Calculated properties

Formula & Space group & Case & Theory & Result \\
\hline
Ca2ZnGa6 (110) & C2/m, #12 & 20.1 Å film & r2SCAN & E_surf 0.84 J/m^2 \\
ordered Ga0.4Al0.6As0.2Sb0.8 & Cm, #8 & - & PET-OMat-S (machine-learned potential) & shear modulus (VRH average) 29.98 GPa; VRH Young's modulus 74.61 GPa; isotropic Poisson ratio (VRH) 0.244; HV (empirical estimate) 4.526 GPa; isotropic aggregate VP 4.433 km s⁻¹; shear sound speed (polycrystalline) 2.578 km s⁻¹ \\